Calculated properties

transition-state theory on r²SCAN+rVV10 gives the reaction SiH2(NEt2)2 → C8H21N2Si* + H* (by C-H scission; SiH2(NEt2)2 = bis(diethylamino)silane) at a full inhibitor layer of aniline (bound by aniline → C6H6N* + ½ H2; 5.4 per nm²) on clean (111) surface of copper (1.48 nm² cell, gas at 10 Pa) (remark: not checked against measurements; a surface atom is drawn up, over an unknown barrier; from a constrained structure, not a true saddle; the final products' energy is unknown; with estimated vibrations) a log10(net TOF / s⁻¹) at 150 °C, without competing reactions of -29.4, a log10(net TOF / s⁻¹) at 250 °C, without competing reactions of -24.3 and a log10(net TOF / s⁻¹) at 350 °C, without competing reactions of -20.8.

transition-state theory on HSE06-D3(BJ)//r²SCAN+rVV10 gives tetrakis(dimethylamido)hafnium adsorbed on a full inhibitor layer of benzotriazole (bound by benzotriazole + OH* → C6H4N3* + H2O; 4.2 per nm²) on a-HfO2 (6.7 OH/nm²) (1.19 nm² cell, gas at 10 Pa) (remark: not checked against measurements; one patch of a glass that a learned potential made; with estimated vibrations) a log10 of the equilibrium fractional coverage of the molecular (non-dissociated) precursor state at 250 °C, ignoring its reactions of -7.9.

optB88-vdW//r²SCAN+rVV10 predicts that the reaction O-H* + Ir(MeCp)(chd) → O-Ir(MeCp)(chd·H)* (Ir(MeCp)(chd) = (1,3-cyclohexadiene)(methylcyclopentadienyl)iridium) at a full inhibitor layer of (dimethylamino)trimethylsilane (bound by SiMe3(NMe2) + H* → SiC3H9* + C2H7N; 2.8 per nm²) on a-SiO2 (4.1 OH/nm²) (1.45 nm² cell) (remark: not checked against measurements; from a constrained structure, not a true saddle; one patch of a glass that a learned potential made; the slab has a lower form) has a transition-state energy relative to the separated reactants of 4.72 eV, an activation energy from the adsorbed state of 5.56 eV and an inhibitor-induced shift in transition-state energy (inhibited minus uninhibited surface, each at its best site) of 5.01 eV.

r²SCAN+rVV10 predicts that the reaction Y(MeCp)3 → C18H20Y* + H* (by C-H scission; Y(MeCp)3 = tris(methylcyclopentadienyl)yttrium) at a full inhibitor layer of (dimethylamino)trimethylsilane (bound by SiMe3(NMe2) → SiC5H14N* + ½ H2; 2.0 per nm²) on clean (110) surface of tungsten (1.48 nm² cell) (remark: the inhibitors move aside, over an unknown barrier) has a reacting C-H distance at the transition state of 1.53 Å, a reacting H-W distance at the transition state of 2.13 Å and a reacting C-W distance at the transition state of 2.48 Å.

r²SCAN+rVV10 gives the reaction RuCpEt(CO)2 → Ru(C5H5)(CO)2* + Et* (RuCpEt(CO)2 = dicarbonyl(cyclopentadienyl)(ethyl)ruthenium) at a full inhibitor layer of acetylacetone (enol) (bound by Hacac → C5H7O2* + ½ H2; 3.4 per nm²) on clean (100)-oriented TiN surface (1.78 nm² cell) (remark: not checked against measurements; from a constrained structure, not a true saddle; its electronic state is in doubt) an activation energy from the adsorbed state of 4.88 eV.

transition-state theory on optB88-vdW//r²SCAN+rVV10 gives the reaction Ru(tmm)(CO)3 → Ru(tmm)(CO)2* + CO* (Ru(tmm)(CO)3 = tricarbonyl(trimethylenemethane)ruthenium) at a full inhibitor layer of octylphosphonic acid (bound by OctPO3H2 → PC8H18O3* + ½ H2; 5.7 per nm²), less one molecule per cell, on clean (0001) surface of ruthenium (1.57 nm² cell, gas at 10 Pa) (remark: not checked against measurements; from a constrained structure, not a true saddle; the final products' energy is unknown; the inhibitors move aside, over an unknown barrier; the reference layer relaxed to a lower form; with estimated vibrations) a log10(net TOF / s⁻¹) at 150 °C, without competing reactions of -55.1, a log10(net TOF / s⁻¹) at 250 °C, without competing reactions of -44.8 and a log10(net TOF / s⁻¹) at 350 °C, without competing reactions of -37.8.